Task: estimate the RPBE on rescaled PBEsol geometries result for a suspended 0.61 nm diameter [2-1-10]-oriented nanowire of Co (space group P63/mmc) (7 atoms per repeat, 300 K, current along the wire) (remark: not checked against measurements).
Answer: ballistic conductance G with a rigid -0.2 eV shift of the Fermi level 6.11 G₀, ballistic conductance G with a rigid -0.1 eV shift of the Fermi level 6.30 G₀, ballistic conductance G with a rigid +0.1 eV shift of the Fermi level 6.61 G₀ and ballistic conductance G with a rigid +0.2 eV shift of the Fermi level 6.19 G₀

Q: What does RPBE on rescaled PBEsol geometries give for a suspended 0.44 nm diameter [111]-oriented nanowire of Pt (space group Fm-3m) (7 atoms per repeat, 300 K, current along the wire) (remark: not checked against measurements)?
A: The ballistic conductance G with a rigid -0.2 eV shift of the Fermi level is 2.34 G₀, the ballistic conductance G with a rigid -0.1 eV shift of the Fermi level is 2.68 G₀, the ballistic conductance G with a rigid +0.1 eV shift of the Fermi level is 1.91 G₀ and the ballistic conductance G with a rigid +0.2 eV shift of the Fermi level is 1.52 G₀.

Q: What does r2SCAN give for a suspended 0.48 nm diameter [001]-oriented nanowire of SiTi (space group Pnma) (6 atoms per repeat, as Ti3Si3, 300 K, current along the wire) (remark: not checked against measurements; partly reconstructed from the ideal cut; magnetic here, unlike the bulk, perhaps spuriously; functionals differ widely on its moments)?
A: The ballistic Landauer conductance is 1.00 G₀, the ballistic Landauer conductance per cross-sectional area G/A is 0.439 ×10¹⁵ S/m², the ballistic conductance per unit area relative to bulk is 1.89, the ratio of electrical conductivity to that of the bulk for a common constant relaxation time is 2.41 and the majority-spin fraction of the ballistic conductance is 50 %.

Q: What does r2SCAN give for a suspended 0.73 nm diameter [110]-oriented nanowire of Au (space group Fm-3m) (7 atoms per repeat, 300 K, current along the wire) (remark: not checked against measurements)?
A: The ballistic conductance G with a rigid -0.2 eV shift of the Fermi level is 4.99 G₀, the ballistic conductance G with a rigid -0.1 eV shift of the Fermi level is 5.00 G₀, the ballistic conductance G with a rigid +0.1 eV shift of the Fermi level is 5.61 G₀ and the ballistic conductance G with a rigid +0.2 eV shift of the Fermi level is 6.02 G₀.